r2SCAN+D3(BJ)-ATM run on K2HOBr (P2_1/m), (010) surface, thickness t = 6.3 Å finished: surface energy γ = 0.37 J m-2
GGA-PBEsol run on Zr2TiGa2 (P4/mbm), (100) surface, thickness t = 7.0 Å finished: surface energy γ = 2.25 J m-2
r2SCAN+SOC run on NaHgSe (C2/m), (010) surface, thickness t = 13.4 Å (remark: doubtful: it includes the strain energy of another functional's geometry) finished: surface energy γ = 0.23 J m-2
Stillinger-Weber (force field) run on HgZn2S3 (Fdd2), (010) surface, thickness t = 17.6 Å finished: surface energy γ = 0.92 J m-2
r2SCAN+SOC run on Ti2TaMo3 (P3m1), (11-20) surface, thickness t = 6.8 Å (remark: doubtful: it includes the strain energy of another functional's geometry) finished: surface energy γ = 2.55 J m-2
HSEsol+SOC run on NaTl2AlF6 (Fm-3m), (110) surface, thickness t = 11.7 Å (remark: doubtful: it includes the strain energy of another functional's geometry) finished: surface energy γ = 0.33 J m-2
GGA-PBEsol run on B2 HfRu (Pm-3m), (110) surface, thickness t = 18.1 Å finished: surface energy γ = 2.56 J m-2
GGA-PBEsol run on Y2LuScO6 (P-6m2), (11-20) surface, 3.6 Å film finished: surface energy γ = 1.09 J m-2